BaIrPdO₆ [P312], (0001) in-plane biaxial strain of -2.4%
functional: PBEsol
remark: without LO-TO splitting
maximum zone-center phonon frequency (no LO-TO splitting): 683 1/cm

SrMgO₂ [P3₁21]
functional: rigid-ion Morse (force field)
remark: without LO-TO splitting
maximum zone-center phonon frequency (no LO-TO splitting): 665 1/cm

Sc₂InYN₄ [R3̄m]
functional: PBEsol
remark: without LO-TO splitting
maximum zone-center phonon frequency (no LO-TO splitting): 611 1/cm

CaRh₂GaSi [I4mm], at 5 GPa
functional: HSE06
remark: without LO-TO splitting
maximum zone-center phonon frequency (no LO-TO splitting): 393 1/cm

LaPtSi₃ [I4mm]
functional: PBEsol
remark: without LO-TO splitting
maximum zone-center phonon frequency (no LO-TO splitting): 385 1/cm

RaCaPd₂O₆ [P3m1]
functional: r2SCAN
remark: without LO-TO splitting
maximum zone-center phonon frequency (no LO-TO splitting): 633 1/cm

ordered Sn₀.₅Ge₀.₅Se₂ [C2], under uniaxial strain of -3% in the [100] direction, other dimensions fixed
functional: PET-OMat-S (machine-learned potential)
remark: without LO-TO splitting
maximum zone-center phonon frequency (no LO-TO splitting): 272 1/cm

SrNi₂Cu₃ [P6/mmm]
functional: PBEsol
remark: without LO-TO splitting
maximum zone-center phonon frequency (no LO-TO splitting): 273 1/cm